hydroxylated (101) face of α-cristobalite SiO2 with 4.9 OH nm⁻² present as single silanols, band of the antisymmetric Si-C stretch of CH3 bonded to Si (mixed with the motion of the slab's own bonds; rock of CH3 bonded to Si; 2 modes per cell) at the reacting site before the step O-SiMe3* + MoO2Cl2 → O-MoO2Cl* + SiMe3Cl (earlier: SiMe3(NMe2) binds at O-H and loses NMe2 as HNMe2), cell area 1.6 nm² by rev-vdW-DF2 (remark: such values missed their lab check in r2SCAN+rVV10; less sure, as it couples to atoms that were held) → intensity-weighted mean harmonic frequency 671 1/cm